{"formula": "Ti4C3O", "sg": "R-3m, #166", "case": "neutral Ti-site vacancy (VTi) (next to 6 C), 32-atom cell, from the pure elements", "xc": "mBEEF", "remark": "doubtful: it includes the strain energy of another functional's geometry", "ΔEf [eV]": 6.8}
{"formula": "NbRhO4(010) surface", "sg": "P2/c, #13", "case": "11.4 Å film", "xc": "BEEF-vdW", "remark": "doubtful: it includes the strain energy of another functional's geometry", "surface energy [J m⁻²]": 1.3}
{"formula": "CuPt6Cr", "sg": "Fm-3m, #225", "xc": "r2SCAN", "electronic density of states near the Fermi level (within about 0.4 eV) [states/eV per atom]": 1.024, "spin polarisation near the Fermi level [%]": 14.31, "largest atomic spin magnetic moment [Bohr magnetons]": 3.325}
{"formula": "BaLi4As2", "sg": "R-3m, #166", "xc": "rev-vdW-DF2", "calculated minimum direct band gap [eV]": 1.147}
{"formula": "Heusler Co2FeGe", "case": "Pt incorporated on the Co sublattice (PtCo), 1 in 16", "xc": "SOGGA", "electronic density of states near the Fermi level (within about 0.4 eV) [states/eV per atom]": 1.135, "total spin magnetic moment of the cell [Bohr magnetons]": 42.22, "largest atomic spin magnetic moment [Bohr magnetons]": 2.756}
{"formula": "InAu2Mg3(101) surface", "sg": "P4/mmm, #123", "case": "9.4 Å film", "xc": "r2SCAN", "remark": "doubtful", "electronic density of states near the Fermi level (within about 0.2 eV) [states/eV per atom]": 0.315}
{"formula": "Al2CuNiCo", "sg": "P3m1, #156", "case": "neutral Co self-interstitial (Co_i), 30-atom cell, from the pure elements", "xc": "WC", "remark": "doubtful: it includes the strain energy of another functional's geometry", "ΔEf [eV]": -1.4}
{"formula": "Zn3SSeTe(100) surface", "sg": "Imm2, #44", "case": "4.0 Å film", "xc": "HSE06", "surface energy [J m⁻²]": 0.2}